formula & space group & case & method & remark & result \\
\hline
carbon tetrabromide (CBr4) & I-42m, #121 & - & LDA+SOC & - & average electron effective mass 1.52 m_0 \\
C2H5Cl & P21/c, #14 & pressure: 3 GPa & r²SCAN+D3(BJ) & - & calculated lowest direct band-gap energy E_dir 5.952 eV \\
SnSi3Se8 & C2, #5 & - & PBEsol & - & E_form -0.37 eV/atom \\
Y3Cd4Al2 & C2/m, #12 & - & r²SCAN+SOC & doubtful: it includes the strain energy of another functional's geometry & E_form -0.44 eV/atom \\